First-principles data

A Si atom (in C4H12NSi; bonded to 2 H and N, and to O of the surface) of the adsorbed product of the step O-H* + SiH2(NHtBu)2 → O-SiH2(NHtBu)* + tBuNH2 on α-cristobalite SiO2(101) with 4.9 single silanols per nm² (coverage 0.61 per nm²) was studied in HSE06 ΔSCF on r²SCAN+rVV10 geometries (remark: not checked against measurements; the product may have lower forms), where its core-level Si 2p3/2 binding-energy shift (relative to Si bonded to 2 H and 2 N in gaseous SiH2(NHtBu)2) equals 1.12 eV.